Calculated properties

We ran PBE on ordered TiTa0.5Nb0.5Co4 (#160) (+4.5% [11-20] uniaxial strain) (remark: doubtful: the average over energy may be far from the value at the Fermi level itself, and can even change the other way) and found that its density of states N(E) averaged over approximately E_F ± 0.4 eV is 1.390 states/eV per atom.
When VRu2TaO8 (#35) is calculated with LAK, the density of states N(E) averaged over approximately E_F ± 0.4 eV is 0.394 states/eV per atom.
When NbW3Se8 (#25) (-3% [100] uniaxial strain) is calculated with r²SCAN+D3(BJ), the density of states N(E) averaged over approximately E_F ± 0.4 eV is 0.252 states/eV per atom, the E_strained − E_unstrained is 11.72 meV per atom and the tension-positive uniaxial stress is -6.151 GPa.
We ran PBE on Y2CoZn4Pb4 (Pmm2) and found that its density of states N(E) averaged over approximately E_F ± 0.4 eV is 0.502 states/eV per atom.
When Ti3Nb2VN6 (#38) is calculated with PBE, the density of states N(E) averaged over approximately E_F ± 0.4 eV is 0.472 states/eV per atom.
When zirconium diarsenide (#62) is calculated with rSCAN, the density of states N(E) averaged over approximately E_F ± 0.4 eV is 0.161 states/eV per atom.
When V2RuCoSi2 (Pmn21) (+1.2% shear strain between [010] and [001]) is calculated with WC, the density of states N(E) averaged over approximately E_F ± 0.4 eV is 0.931 states/eV per atom, the E_strained − E_unstrained is 0.590 meV per atom and the stress in shear is 1.250 GPa.
When Hf2TaGeO8 (Pmm2) is calculated with rSCAN, the density of states N(E) averaged over approximately E_F ± 0.4 eV is 0.171 states/eV per atom.